Computed values

r²SCAN+rVV10 run on α-cristobalite SiO₂(101) with a single-silanol density of 4.9 nm⁻², band of the bend of OH bonded to Hf and Ti (one mode per cell) at the reacting site after the step Hf-O-H* + TiCl4 → Hf-O-TiCl3* + HCl (earlier: HfCl4 binds at O-H and loses Cl as HCl, then H2O replaces the grafted group's Cl with OH, releasing HCl (three times)), lateral cell size 1.6 nm² (remark: the product may have lower forms) finished: share of the named motion in the band = 63 %